Computed values

When a surface Hf atom (bonded to 6 O, and to N of the adsorbate; 1.8 Å below the adsorbate-free surface's top heavy atom; one of 2 alike) beside the adsorbed product of the step O-Hf(NMe2)3* + O → O-Hf(NMe2)2(NMeCH2)* + OH (earlier: Hf(NMe2)4 binds at O-H and loses NMe2 as HNMe2) on hydroxylated monoclinic HfO2(-111), with 2.3 terminal OH and 2.3 bridging OH per nm² (coverage 0.76 per nm²) is calculated with PBEsol ΔSCF on r2SCAN+rVV10 geometries (remark: its lab check passed, but had no case like this; the product may have lower forms; less sure for a transition metal in a compound), the Hf 4f7/2 core-level shift with respect to the substrate line is -0.11 eV.